First-principles data

Formula, Symmetry, Case, Theory, Result, experiment
double perovskite La2ZnTiO6, -, -, r²SCAN, crystallographic density D_x 6.54 g/cm^3; formation energy with respect to competing phases -2 meV/atom; E_coh 6.38 eV per atom, -
tetragonal Nb2CrB2, No. 127, -, r²SCAN, crystallographic density D_x 7.54 g/cm^3; formation energy with respect to competing phases 23 meV/atom; E_coh 6.40 eV per atom; density of states at the Fermi level 0.27 per eV per atom, -
K3SbS4, Cmc21, -, r²SCAN+rVV10, crystallographic density D_x 2.69 g/cm^3; formation energy with respect to competing phases -42 meV/atom; E_coh 3.31 eV per atom, -
monoclinic Ga2Te5, No. 12, -, rev-vdW-DF2, crystallographic density D_x 5.80 g/cm^3; formation energy with respect to competing phases 5 meV/atom, "Ga2Te5 (tetragonal, I4/m): density 5.85 g/cm³"
rhombohedral Bi6IrO12, No. 148, -, r²SCAN, crystallographic density D_x 9.44 g/cm^3; formation energy with respect to competing phases 17 meV/atom; E_coh 4.07 eV per atom, -
tetragonal KMoO(PO4)Cl, No. 129, -, r²SCAN+U, crystallographic density D_x 3.05 g/cm^3; formation energy with respect to competing phases -5 meV/atom, -
CdP2, P63/mmc, -, optB86b-vdW, crystallographic density D_x 4.50 g/cm^3; formation energy with respect to competing phases 187 meV/atom; density of states at the Fermi level 0.11 per eV per atom, CdP2 (tetragonal): density 4.19 g/cm³
tetragonal Ca5Au2N4, No. 130, -, r²SCAN, crystallographic density D_x 5.23 g/cm^3; formation energy with respect to competing phases 20 meV/atom; E_coh 4.14 eV per atom, -
orthorhombic LaHg2Te, No. 63, -, r²SCAN+rVV10, crystallographic density D_x 9.74 g/cm^3; formation energy with respect to competing phases -14 meV/atom; E_coh 3.05 eV per atom; density of states at the Fermi level 0.52 per eV per atom, -
orthorhombic Ta3GaSi, No. 65, -, r²SCAN, crystallographic density D_x 13.30 g/cm^3; formation energy with respect to competing phases 22 meV/atom; E_coh 6.80 eV per atom; density of states at the Fermi level 0.29 per eV per atom, -
rhombohedral La2IrCu3, No. 166, -, r²SCAN, crystallographic density D_x 10.04 g/cm^3; formation energy with respect to competing phases 106 meV/atom; E_coh 4.72 eV per atom; density of states at the Fermi level 0.66 per eV per atom, -
hexagonal BaAs, No. 189, -, r²SCAN, crystallographic density D_x 4.84 g/cm^3; formation energy with respect to competing phases -11 meV/atom; E_coh 3.75 eV per atom, -
orthorhombic LuPdGa2, No. 63, -, optB86b-vdW, crystallographic density D_x 9.88 g/cm^3; formation energy with respect to competing phases -32 meV/atom; density of states at the Fermi level 0.38 per eV per atom, -
orthorhombic MgAuO2, No. 65, -, r²SCAN, crystallographic density D_x 8.79 g/cm^3; formation energy with respect to competing phases 68 meV/atom; E_coh 4.19 eV per atom; density of states at the Fermi level 0.12 per eV per atom, -
orthorhombic LiNiZn3, No. 63, -, r²SCAN, crystallographic density D_x 6.95 g/cm^3; formation energy with respect to competing phases 22 meV/atom; E_coh 2.33 eV per atom; density of states at the Fermi level 0.32 per eV per atom, -
V3C, P6322, -, r²SCAN, crystallographic density D_x 5.86 g/cm^3; formation energy with respect to competing phases 111 meV/atom; E_coh 5.73 eV per atom; density of states at the Fermi level 0.76 per eV per atom, -
orthorhombic BaHf4N6, No. 63, -, r²SCAN+rVV10, crystallographic density D_x 10.51 g/cm^3; formation energy with respect to competing phases 9 meV/atom; E_coh 7.08 eV per atom, -
rhombohedral Pd3Se2, No. 155, -, r²SCAN+rVV10, crystallographic density D_x 8.52 g/cm^3; formation energy with respect to competing phases 26 meV/atom; E_coh 4.05 eV per atom; density of states at the Fermi level 0.37 per eV per atom, -
orthorhombic ZrTaSb, No. 62, -, r²SCAN, crystallographic density D_x 10.48 g/cm^3; formation energy with respect to competing phases 51 meV/atom; E_coh 5.90 eV per atom; density of states at the Fermi level 0.44 per eV per atom, -
orthorhombic CaTi2O5, No. 59, -, r²SCAN+rVV10, crystallographic density D_x 3.58 g/cm^3; formation energy with respect to competing phases 36 meV/atom; E_coh 6.71 eV per atom, -
tetragonal BaLaO, No. 129, -, r²SCAN, crystallographic density D_x 4.13 g/cm^3; E_coh 4.96 eV per atom; density of states at the Fermi level 0.64 per eV per atom, -
monoclinic Bi2FeO6, No. 15, -, r²SCAN, crystallographic density D_x 7.72 g/cm^3; formation energy with respect to competing phases 67 meV/atom; E_coh 4.06 eV per atom, -
triclinic Gd3AuO6, No. 2, -, r²SCAN, crystallographic density D_x 9.01 g/cm^3; formation energy with respect to competing phases -14 meV/atom; E_coh 6.16 eV per atom, -
tetragonal BiAlTeCl4, No. 82, -, r²SCAN, crystallographic density D_x 3.75 g/cm^3; formation energy with respect to competing phases -8 meV/atom; E_coh 3.23 eV per atom, -
orthorhombic HfSnO4, No. 65, -, r²SCAN, crystallographic density D_x 8.09 g/cm^3; formation energy with respect to competing phases 26 meV/atom; E_coh 6.31 eV per atom, -
tetragonal Li2PbGeS4, No. 121, -, r²SCAN+rVV10, crystallographic density D_x 4.25 g/cm^3; formation energy with respect to competing phases -20 meV/atom; E_coh 3.80 eV per atom, "density 4.244 g/cm³ (tetragonal, 173 K, calculated from X-ray cell)"
Cs2VF6, Cmcm, -, r²SCAN+U, crystallographic density D_x 4.35 g/cm^3; formation energy with respect to competing phases -38 meV/atom, -
monoclinic Mg2Ni3O8, No. 12, no spin, r²SCAN+U, crystallographic density D_x 4.40 g/cm^3; density of states at the Fermi level 0.111 per eV per atom, -
orthorhombic CuAsTe, No. 62, -, r²SCAN, crystallographic density D_x 5.96 g/cm^3; formation energy with respect to competing phases -5 meV/atom; E_coh 3.08 eV per atom; density of states at the Fermi level 0.18 per eV per atom, -
monoclinic La4NCl5, No. 12, -, vdW-DF3-opt2, crystallographic density D_x 4.76 g/cm^3; formation energy with respect to competing phases 29 meV/atom; density of states at the Fermi level 0.09 per eV per atom, -
orthorhombic LiY3Ga, No. 63, -, r²SCAN, crystallographic density D_x 4.43 g/cm^3; formation energy with respect to competing phases 40 meV/atom; E_coh 3.64 eV per atom; density of states at the Fermi level 0.72 per eV per atom, -
rhombohedral CdIn4As4Se, No. 160, -, r²SCAN+rVV10, crystallographic density D_x 5.60 g/cm^3; formation energy with respect to competing phases 8 meV/atom; E_coh 3.11 eV per atom, -